First-principles data

hexagonal WS2(0001)/orthorhombic PdF4(100) heterojunction
functional: r2SCAN+rVV10 with HSE06 band edges
ΔE_v (WS2 relative to PdF4): 1.92 eV
ΔE_c (WS2 relative to PdF4): 0.47 eV

SrV–amorphous HfO2 interface
functional: r2SCAN
remark: a learned potential made the glass; this method failed a lab check: effective work function on HfO₂
effective metal work function: 3.310 eV